Calculated properties

At the DFT (r2SCAN) level, WAl (P4/nmm) shows a formation enthalpy of -0.1 eV per atom.
According to DFT (r2SCAN), ScNi3Ga2 (#194) has a formation enthalpy of -0.6 eV per atom.
According to DFT (r2SCAN), SnNbSe2 (#187) has a formation enthalpy of -0.8 eV per atom.
According to DFT (r2SCAN), Bi2CuO4 (P4/ncc) has a formation enthalpy of -1.2 eV per atom.
At the r2SCAN+rVV10 level, Ba5Ga6O14 (#36) shows a formation enthalpy of -2.5 eV per atom.
According to r2SCAN+rVV10, Sr2(NO3)(OH)3 (#189) has a formation enthalpy of -1.7 eV per atom.
At the r2SCAN+rVV10 level, SeOF2 (#29) shows a formation enthalpy of -1.5 eV per atom.
At the DFT (r2SCAN) level, Li6PdZn2 (#166) shows a formation enthalpy of -0.2 eV per atom.
According to hybrid DFT (HSE06), In2GeTe (#122) has a formation enthalpy of -0.2 eV per atom.
According to DFT (r2SCAN), K2Mg3H8 (#65) has a formation enthalpy of -0.3 eV per atom.
According to r2SCAN+rVV10, CdInAsS (#160) has a formation enthalpy of -0.6 eV per atom.
According to DFT (r2SCAN), Ta2Cr3B4 (C2/m) has a formation enthalpy of -0.5 eV per atom.